Computed values

Crystal & Case & Method & Remark & Result \\
\hline
a Se vacancy with added 2 F near the interface of amorphous Al2O3 on monolayer WSe2 & 1.6 Å into the monolayer WSe2 from interface 1 & r2SCAN+rVV10 & one site in one model; includes a wider rearrangement of the stack; not checked against measurements & binding energy (positive if bound) relative to 2 separate atoms of interstitial F 0.1 Å into the amorphous Al2O3 (Fermi level at the VBM of monolayer WSe2) 1.94 eV; binding energy (positive if bound) relative to 2 separate atoms of interstitial F 0.1 Å into the amorphous Al2O3 (Fermi level at mid-gap of monolayer WSe2) 0.53 eV \\
Si(100)-(2×1), with one NH2 and one H on each dimer, and every NH2 on the same side of the row & Si atom (bonded to 4 F, and to N of the surface) of intact adsorbed SiF4, coverage 0.85 per nm² & HSE06 ΔSCF on r2SCAN+rVV10 geometries & not checked against measurements & XPS chemical shift of Si 2p3/2 vs. Si bonded to 4 F in SiF$_{4}$(g) -3.62 eV \\
Au/Cu(111) (single adatom, 3% biaxial compression) & - & transition-state theory on r2SCAN+rVV10 & not checked against measurements; only a scale, as the barrier is under 3 kT & jump rate per path along the easiest diffusion direction at 25 °C 2.3e+11 s⁻¹; jump rate per path along the easiest diffusion direction at 100 °C 3.2e+11 s⁻¹; jump rate per path along the easiest diffusion direction at 250 °C 4.5e+11 s⁻¹; jump rate per path along the easiest diffusion direction at 400 °C 5.5e+11 s⁻¹ \\
ligand redistribution SiH$_{2}$I$_{2}$(g) + BCl$_{3}$(g) → SiHClI$_{2}$(g) + BHCl$_{2}$(g) & - & CCSD(T)//ωB97X-D3(BJ) & not checked against measurements & molar reaction enthalpy Δ$_{r}$H at T = 298 K -15.6 kJ/mol \\
Gd/F co-substituted polar orthorhombic HfO$_{2}$, Gd at 6.25% of the cation sublattice and F at 3.12% of the anion sublattice & stress-free, one quasi-random Hf30Gd2O62F2 cell, uniform polarization reversal with the polar and spacer layers swapping roles & r2SCAN+rVV10 & - & mean displacement of the anion sublattice relative to the cation sublattice 0.557 angstrom; effective charge per anion over the polarisation reversal path -1.90 e \\
amorphous In2O3 & O atom (neighbours In at 2.08 Å (which has 5 O), In at 2.13 Å (5 O), In at 2.15 Å (6 O), In at 2.46 Å (6 O); 3.92 Å from the defect) at interstitial H (charge -1; as H on metal; nearest metals In at 2.1 Å, In at 2.2 Å, In at 2.4 Å, In at 2.5 Å and In at 3.2 Å) & HSE06 ΔSCF on r2SCAN geometries & not checked against measurements; a learned potential made the glass; usually not the lowest form at this charge; includes a lasting rearrangement of the glass; without the cell's charged background, about 0.2 eV higher per unit of positive charge & O 1s BE shift vs. mean O BE of the defect-free film -0.22 eV \\
(0001) face of beta-Si$_{3}$N$_{4}$ carrying 6.0 NH$_{2}$ sites and 6.0 NH sites per nm² & band of the antisymmetric deformation of CH3 bonded to N (4 modes per cell) at the reacting site after the step N-Hf(NH2)(NMe2)2* + NH3 → N-Hf(NH2)2(NMe2)* + HNMe2 (earlier: Hf(NMe2)4 binds at N-H and loses NMe2 as HNMe2, then NH3 replaces the grafted group's NMe2 with NH2, releasing HNMe2), 1.5 nm² cell & r2SCAN+rVV10 & not checked against measurements; the product may have lower forms & absolute IR intensity A per cell (E-field perpendicular to the surface) 5.3 km/mol \\
clean Rh(111) & band of the C-C stretch of CH bonded to two C and Co (the lower in wavenumber of 2 such; one mode per cell) at the reacting site after the step CoCp(CO)2 → Co(C5H5)(CO)* + CO*, 1.0 nm² cell & r2SCAN+rVV10 & such values missed their lab check in r2SCAN+rVV10; the product may have lower forms & wave number (harmonic) 1133 cm⁻¹; harmonic freq. (deuterated, H → D) 1075 cm⁻¹ \\
interstitial O near the a-Al$_{2}$O$_{3}$/a-In$_{3}$GaZn$_{2}$O$_{8}$ interface & 1.5 Å into the amorphous Al2O3 from interface 2, bonded to 2 O at charge +2, bonded to 2 Al + 1 Ga at charge -2, Fermi level at the VBM of amorphous In3GaZn2O8, against O2 molecules & HISS & one site in one model; its depth differs with its charge; not checked against measurements & defect formation energy in charge state +1 -0.42 eV \\
W on Ga's site near the interface of amorphous SiO2 on β-Ga2O3(-201) & 2.6 Å into the β-Ga2O3 from interface 1 & HISS & one site in one model & (+3/+2) defect level above E$_{V}$ of β-Ga$_{2}$O$_{3}$ 2.06 eV; (+2/+1) defect level above E$_{V}$ of β-Ga$_{2}$O$_{3}$ 3.47 eV; (+1/0) defect level above E$_{V}$ of β-Ga$_{2}$O$_{3}$ 4.54 eV \\
a-InGaZnO$_{4}$ & In atom (bonded to 5 O and 1 H; to 6 O without the defect; 2.08 Å from the defect) at an O vacancy with one H 3.5 Å away (charge -1; as H on metal; the missing O was bonded to 3 In and 1 Zn; the metals nearest to the vacant site are Zn at 1.5 Å, Zn at 1.7 Å, Zn at 1.8 Å, Zn at 2.4 Å and Zn at 3.2 Å) & HSE06 on r2SCAN geometries & such values missed their lab check, which had only other elements; a learned potential made the glass; metals trap two of the electrons, and in HSE06 such forms are almost never as stable as charge +1; includes a lasting rearrangement of the glass & ¹¹⁵In NMR quadrupolar coupling parameter C_Q 154 MHz \\
fluorinated bixbyite-phase Y$_{2}$O$_{3}$(111), surface F density 9.3 nm⁻² & etch step *YF3 + *O + HF(g) + H2O(g) → *YF3-F + *O-H + H2O(g) (HF splitting its H-F bond over YF3 and O, with H2O as the proton's relay), 1.94 nm² cell & HSE06-D3(BJ)//r2SCAN+rVV10 & one edge is a state of the slab's back; the surface has many forms, and lower ones may exist & E$_{LUMO}$ − E$_{vac}$ of the slab (after the step, any gaseous product desorbed) -2.40 eV \\